First-principles data

* Mg-La-Y-Ag compound Mg₃LaY₂Ag₃ (Amm2, no. 38): PET-OMat-S (machine-learned potential) G_Hill 9.70 GPa, aggregate Young's modulus Y (VRH) 27.32 GPa, maximum zone-centre phonon frequency ω_max of the modelled cell 227.6 cm^-1, E_mix (ref. MgLaAg and MgYAg, both P6̄2m) 5.649 meV per atom, isotropic Poisson ratio (VRH) 0.408, aggregate compressional wave velocity V_P 3.424 km s⁻¹
* titanium rhodium zinc germanide TiRh₄Zn₂Ge (P4/mmm, no. 123), neutral Ti antisite on the Rh site (Ti_Rh), 32-site supercell: N12 DOS within ~0.4 eV of E_F 0.474 states/eV per atom